Compound, Space group, Case, Theory, Remark, E_form (E_F at midgap) [eV]
InGa2As3, Cc, "Si on Ga's site, site 4a at 0.0 0.42 -0.0, in the growth that favours it most", r2SCAN+rVV10 with HSE06 band edges, -, 0.17
Cd3S4Zn, "P-43m, No. 215", "interstitial H atom (H_i), at the defect's most favorable μ limit", r2SCAN with HSE06 band edges, -, 1.27
AuO3Sb, "C2/m, No. 12", "F-for-O substitution (F_O), Wyckoff 4i, x = 0.45, y = 0, z = 0.68, at equilibrium with the decomposition phases", r2SCAN with HSE06 band edges, "further charges may be stable; The perfect crystal gains by a distortion that a defect or a carrier set off in another calculation, so it is probably unstable at 0 K, and these numbers are for the undistorted form", 1.32
CaO4Sc2, "Fd-3m, No. 227", "Sc on the Ca site (Sc_Ca), at the defect's most favorable μ limit", r2SCAN with HSE06 band edges, further charges may be stable, -1.83